Task: estimate the RPBE at r²SCAN's lattice result for the (Sn_{C}–C_{i}) defect complex in cubic diamond (C) (Cs geometry, charge q = -1) (remark: the defect has a further local mode, which wasn't calculated).
Answer: mean distance from C to 2 C neighbours (for the defect's C) 1.351 Å